Computed values

LAK on r2SCAN geometries run on amorphous oxide of Ga and Zn in the atomic ratio 2:1, Ga atom (neighbours O at 1.86, 1.87, 1.87 and 1.88 Å; nearest metal Zn at 2.83 Å; 4.24 Å from the defect) at an O vacancy holding one H (charge 0; as H on metal; the missing O was bonded to 2 Ga and 1 Zn; nearest metals Zn at 1.7 Å, Ga at 1.8 Å, Ga at 2.2 Å, Zn at 3.8 Å and Zn at 3.8 Å) (remark: not checked against measurements; a learned potential made the glass; the structure isn't a minimum in HSE06; it may ionize in a larger cell; the isotropic part lacks core polarization; this form is never the stable one in HSE06) finished: isotropic ⁶⁹Ga hyperfine coupling = 133 MHz, principal ⁶⁹Ga hyperfine value (smallest in size) = 130 MHz, principal ⁶⁹Ga hyperfine value (middle in size) = 130 MHz, principal ⁶⁹Ga hyperfine value (largest in size) = 140 MHz